Computed values

Within DFT (r2SCAN), warwickite-type MgGaO(BO3) is found to have a modulus of rigidity of 82 GPa and a Young's modulus of 210 GPa.